- AlH(CH3)2F adsorbed on Al-terminated γ-TiAl(110): RPBE//rev-vdW-DF2 (remark: the same calculation in rev-vdW-DF2 missed its lab check; some starts fell apart, so it may be short-lived) formation energy taking Al(s), CH4(g), HF(g) and H2(g) as the reference states -0.82 eV
- fluorine substituting for oxygen in amorphous indium gallium zinc oxide (In:Ga:Zn = 3:1:1), on the oxygen site formerly bound to gallium at 1.86 Å, zinc at 2.06 Å and indium at 2.34 and 2.48 Å, Fermi energy at the conduction band edge, with respect to ½F2 and ½O2: HSE06 hybrid DFT (remark: a learned potential made the glass; not checked against measurements; one site in one model) defect formation energy, q = +1 -1.70 eV, defect formation energy, q = -1 0.70 eV
- intact N2 molecule in the interstitial space of amorphous In–Ga–Zn oxide (In/Ga/Zn = 10/1/1), at a void-edge site hosting molecular N2 at q = 0, one N coordinated to In at 2.61 Å, the other not metal-coordinated, EF = EC, N2 gas reference: r2SCAN meta-GGA (remark: a learned potential made the glass; not checked against measurements; without dispersion; one site in one model) defect formation energy, q = 0 1.47 eV
- CH2N adsorbed on Ni/Si-terminated NiSi(111): optB88-vdW//rev-vdW-DF2 (remark: the same calculation in rev-vdW-DF2 missed its lab check) formation energy relative to CH4(g), NH3(g) and H2(g) 0.47 eV